- fergusonite YNbO4, Se_Nb, 1 of 4 replaced: r²SCAN theoretical gap between filled and empty levels 1.190 eV
- Mg2SiO4 (space group Cmc21), Mo_Si, 1 of 6 replaced: PBEsol net spin moment of the cell 2 μB
- HfSTe (space group P2/m), ultrathin sheet, 1 layer thick: HSE12 theoretical smallest direct gap 0.293 eV
- Ga5NP4 (space group I-4): MACE-MPA-0+D3(BJ) (machine-learned potential) elastic constant C44 56.15 GPa, highest zone-centre vibration of the computed cell 433.5 cm⁻¹, Poisson's ratio (Hill average) 0.289, Vickers hardness (empirical estimate) 6.419 GPa, longitudinal speed of sound in a polycrystal 5.653 km/s, transverse speed of sound in a polycrystal 3.080 km/s
- Fe5Pt3PdNi (110) surface (space group P4mm), slab thickness = 3.8 Å: r²SCAN net moment 1.90 μB/atom
- IrAl3 (space group P42/mnm): MACE-MPA-0 (machine-learned potential) energy of formation -0.56 eV/atom
- Co2Cu2Al (space group I4/mmm): PBEsol energy of formation -0.08 eV/atom
- BaGdO2 (space group R-3m): PBEsol density of states within about 0.2 eV of the Fermi level 0.368 states/eV per atom, mean Fermi velocity 5.110 10⁵ m/s, spin polarisation near the Fermi level -29.03 %, shear modulus (Hill average) 65.63 GPa, Young's modulus (Hill average) 163.8 GPa, elastic constant C11 200.8 GPa
- ZrCoCu2 (space group Fmmm): EAM (force field) (remark: doubtful: it relaxed to a cell whose proportions differ from the given one's by over 8%) bulk modulus 134 GPa
- CoAsO4 (space group C2/m), ultrathin sheet, 4 ML: HSE06+D3 ionization energy 9.48 eV
- Zr2PtPdAl2 (space group P-6m2), Au substituting for Pd, 1 in 6: r2SCAN+SOC (remark: doubtful) substitution energy 0.09 eV
- Ga2Al3BAs6 (space group Cm), Cd substituting for Al (site 3 of 3), 1 in 18: r²SCAN substitution energy 1.48 eV
- SrTiSn2O6 (space group P4mm): HSE06 theoretical band gap 2.42 eV
- Sb4SiSe7S (space group R3m): PBEsol+D3 energy of formation -0.27 eV/atom
- La3AuGa3Ge2 (space group P31m): PBEsol density of states within about 0.4 eV of the Fermi level 0.465 states/eV per atom
- PuIn (110) surface (space group P4/mmm), slab thickness = 6.6 Å: PBEsol net moment 2.87 μB/atom
- PdAgTl2Cl6 (space group I4/m): TASK density of states within about 0.4 eV of the Fermi level 0.234 states/eV per atom
- Sc2CoGa, (110) film, about 9 Å thick, with Ru for the outermost Ga: PBEsol (remark: doubtful) largest spin moment on one atom 0.357 μB
- Sc2TiRh5B2 (space group P4/mbm), La substituting for Sc, 1 in 8: r²SCAN lattice constant a 9.337 Å, lattice constant c 3.132 Å, mean distance from the doped site to its 17 nearest neighbours 3.026 Å, change in volume per atom 1.978 %
- ScHf3Pt2 (space group Pmc21), (010) surface, 8.1 Å film: r2SCAN+SOC (remark: doubtful: it includes the strain energy of another functional's geometry) surface energy 2.11 J/m2
- In4S3Se3 (space group C2): HSE06 theoretical band gap 0.65 eV
- ScPd2Ga (space group Fm-3m): PBEsol+DMFT largest lasting moment of a d shell in the paramagnet 0.016 μB, largest instantaneous moment of a d shell 0.749 μB, mass enhancement of the quasiparticles 1.012
- VNbO4 (space group C2/c): PBEsol+DMFT largest lasting moment of a d shell in the paramagnet 1.938 μB, largest instantaneous moment of a d shell 2.148 μB
- Sb4Se3 (space group R-3m), Te_Se (site 3 of 3), 16.7% Te substitution: r2SCAN+D3(BJ) lattice constant a 4.145 Å, lattice constant c 81.59 Å, mean distance from the doped site to its 3 nearest neighbours 2.977 Å, change in volume per atom 2.263 %